{"compound": "KAgGeF6", "space_group": "F-43m", "system": "In substituting for Ge, 1 in 4", "method": "GGA-PBE", "substitution energy [eV]": 1.43}